Computed values

| compound | case | method | remark | C_Q(¹⁷O) [MHz] | asymmetry ηQ of the quadrupole coupling tensor |
|---|---|---|---|---|---|
| non-crystalline InGaZnO4 | O atom (bonded to 2 In and 1 Ga; 3.03 Å from the defect) at interstitial H (charge +1; as a hydroxyl; nearest metals Ga at 2.3 Å, In at 2.6 Å, Ga at 2.6 Å, Zn at 2.7 Å and Ga at 2.9 Å) | r2SCAN | such values missed their lab check; a learned potential made the glass | 4.18 | 0.42 |